Simulation summary

| compound | symmetry | method | incompressibility [GPa] |
|---|---|---|---|
| In$_{2}$Au$_{4}$MgCa | #166 | PET-OMat-S (machine-learned potential) | 61 |
| PdRb$_{2}$H$_{4}$ | #136 | PBEsol | 15 |
| ordered GaP$_{0.2}$As$_{0.8}$ | #119 | SevenNet-l3i5 (machine-learned potential) | 64 |
| CoZr$_{2}$Si | #26 | SevenNet-l3i5 (machine-learned potential) | 147 |
| In2Ga2Se3Te | Pm | MACE-MPA-0+D3(BJ) (machine-learned potential) | 28 |
| W4CoCuAl10 | P4/mmm | PET-OMat-S (machine-learned potential) | 150 |
| Ru$_{3}$TaSi$_{2}$ | #123 | MACE-MPA-0 (machine-learned potential) | 268 |
| In$_{2}$PdIrMg$_{4}$ | #187 | MACE-MPA-0 (machine-learned potential) | 72 |
| Al$_{2}$AgV | #123 | PBEsol | 130 |
| Ba6NiCu | P-31c | SevenNet-l3i5 (machine-learned potential) | 27 |
| Mn$_{4}$WTi$_{5}$ | #123 | r2SCAN | 194 |
| Ag$_{5}$Au$_{7}$ | #12 | PBEsol | 151 |